Calculated properties

Task: estimate the DFT (r2SCAN) result for As2O5 (P212121, #19) (temperature: 600 K).
Answer: κ-weighted median phonon group velocity for transport along the least conductive direction 1.8 km s⁻¹ and median τ of heat-carrying phonons along the direction of lowest κ 1.8 ps

Task: estimate the DFT (r2SCAN) result for CaFeAsF (P4/nmm) (at 600 K).
Answer: κ-weighted median phonon group velocity for transport along the most conductive direction 1.8 km s⁻¹ and median lifetime of heat-carrying phonons along the direction of highest thermal conductivity 3.3 ps

Q: What does DFT (r2SCAN) give for SrNb4O6 (P4/mmm) (at 300 K)?
A: The κ-weighted median phonon group velocity for transport along the least conductive direction is 2.5 km s⁻¹ and the median τ of heat-carrying phonons along the direction of lowest κ is 9.6 ps.

Q: What does DFT (r2SCAN) give for Hf2N2Se (P63/mmc) (at 600 K)?
A: The κ-weighted median phonon group velocity for transport along the most conductive direction is 1.7 km s⁻¹ and the median lifetime of heat-carrying phonons along the direction of highest thermal conductivity is 7.6 ps.

Q: What does DFT (r2SCAN) give for low-BaSi2O5 (temperature: 600 K)?
A: The κ-weighted median phonon group velocity for transport along the least conductive direction is 2.1 km s⁻¹ and the median τ of heat-carrying phonons along the direction of lowest κ is 3.6 ps.

Task: estimate the DFT (r2SCAN) result for Ca11C2N10 (P42/mnm, #136) (temperature: 300 K).
Answer: κ-weighted median phonon group velocity for transport along the most conductive direction 2.3 km s⁻¹ and median lifetime of heat-carrying phonons along the direction of highest thermal conductivity 1.4 ps

Task: estimate the DFT (r2SCAN) result for La2CuZnAs2O2 (P-4m2) (at 300 K).
Answer: κ-weighted median phonon group velocity for transport along the most conductive direction 1.9 km s⁻¹ and median lifetime of heat-carrying phonons along the direction of highest thermal conductivity 7.0 ps

Task: estimate the DFT (r2SCAN) result for Ca2BN2F (Pnma) (at 600 K).
Answer: κ-weighted median phonon group velocity for transport along the most conductive direction 2.4 km s⁻¹ and median lifetime of heat-carrying phonons along the direction of highest thermal conductivity 1.3 ps

Q: What does DFT (r2SCAN) give for HfCu2Te3 (C2/m, #12) (temperature: 600 K)?
A: The κ-weighted median phonon group velocity for transport along the most conductive direction is 1.4 km s⁻¹ and the median lifetime of heat-carrying phonons along the direction of highest thermal conductivity is 9.5 ps.

Q: What does r²SCAN+rVV10 give for Ge2P2S6 (Pc, #7) (temperature: 300 K)?
A: The κ-weighted median phonon group velocity for transport along the least conductive direction is 1.6 km s⁻¹ and the median τ of heat-carrying phonons along the direction of lowest κ is 14 ps.

Task: estimate the r²SCAN+U result for MgMnAsO6 (P-31c) (at 300 K).
Answer: κ-weighted median phonon group velocity for transport along the most conductive direction 3.3 km s⁻¹ and median lifetime of heat-carrying phonons along the direction of highest thermal conductivity 5.4 ps

Q: What does DFT (r2SCAN) give for CaGeSeO6 (P-31c, #163) (temperature: 600 K)?
A: The κ-weighted median phonon group velocity for transport along the most conductive direction is 3.1 km s⁻¹ and the median lifetime of heat-carrying phonons along the direction of highest thermal conductivity is 4.1 ps.

Task: estimate the DFT (r2SCAN) result for SrBOF3 (P21/c, #14) (temperature: 300 K).
Answer: κ-weighted median phonon group velocity for transport along the least conductive direction 1.7 km s⁻¹ and median τ of heat-carrying phonons along the direction of lowest κ 2.6 ps

Task: estimate the r²SCAN+U result for NiBaP2O7 (P-1, #2) (temperature: 300 K).
Answer: κ-weighted median phonon group velocity for transport along the most conductive direction 1.9 km s⁻¹ and median lifetime of heat-carrying phonons along the direction of highest thermal conductivity 5.8 ps

Task: estimate the DFT (r2SCAN) result for CdVO3Cl (Pnma) (at 300 K).
Answer: κ-weighted median phonon group velocity for transport along the most conductive direction 2.2 km s⁻¹ and median lifetime of heat-carrying phonons along the direction of highest thermal conductivity 0.91 ps

Q: What does r²SCAN+U give for MoInMnF6 (P-31c, #163) (temperature: 300 K)?
A: The κ-weighted median phonon group velocity for transport along the least conductive direction is 1.0 km s⁻¹ and the median τ of heat-carrying phonons along the direction of lowest κ is 2.3 ps.